Calculated properties

## (101)-oriented CaIrIn₂Ga₂ surface (space group Pmma), top layer half a plane of Ga, then Ca
r²SCAN results
surface energy: 1.0 J/m²

## rocksalt barium monosulfide (space group Fm-3m), strontium-on-barium substitution (Sr(Ba))
HSE06 results
remark: further charges may be stable
transition level above valence band (+2/0): 0.06 eV
transition level below conduction band (+2/0): 3.05 eV

## (001)-oriented Ba₃Mo₂O₇ surface (space group I4/mmm), top layer O, then Ba, from the bulk band edges
r2SCAN+U results
ionization potential: 1.9 eV

## Ta₂B₀.₇₅Co₀.₂₅ (space group I4/mcm), disordered solid solution
r²SCAN results
formation energy: -0.4 eV per atom